DFT results

Q: What does HSE06 give for Nb₄Ti₃Pb₄Ba₄O₂₄ (#8)?
A: The total magnetic moment per atom is 0.00 μB per atom.